[PBEsol] CoGaMnRu (space group R3m) (remark: doubtful): net magnetization = 0.0 μ_B/atom
[r2SCAN] Lu₂NaNbO₆ (space group R3), R3 order with 12% unlike pairs: energy difference ΔE with respect to the R3 arrangement having 100% dissimilar-atom pairs = 134.9 meV/atom
[PBEsol+DMFT] CaCuRuSi₂ (space group I-4m2): largest paramagnetic-state d-shell local moment at long times = 0.105 μB, largest instantaneous d-electron local moment = 1.403 μB, m*/m_band = 1.082
[PBEsol] rock-salt NaCl (space group Fm-3m), +2.25% biaxial strain in the (110) plane, other dimensions held: lowest Γ-point phonon frequency excluding acoustic modes (imaginary reported as negative) = 137.4 cm^-1, ⟨ε∞⟩ = 2.529, static refractive index n(0) averaged over directions = 1.590; vs observed: unstrained NaCl (Fm-3m): electronic permittivity 2.25 (table mostly at 300 K); unstrained NaCl (halite, cubic, Fm-3m): refractive index 1.544 (at 589 nm)